| crystal | space group | system | theory | remark | spin-up minus spin-down electron count in the atom's Voronoi cell [electrons] |
|---|---|---|---|---|---|
| monoclinic hafnium oxide | P2_1/c | bromine on the oxygen site, charge +2, spin 1/2, on the O site with 3 Hf at a mean 2.08 Å, about C1 symmetry, nucleus: Hf with 7 O at 2.06 to 2.31 Å and 1 Br at 2.86 Å, 2.17 Å from the atom with the most spin | DD-PBE0 on HSE06 geometries | this charge is never the stable one | -0.007 |